Computed values

WC predicts that LaLuO8W2 (space group C2, no. 5) (remark: doubtful: it includes the strain energy of another functional's geometry) has a mixing enthalpy with respect to C2/c LuWO4 and C2/c LaWO4 of 16.02 meV atom⁻¹.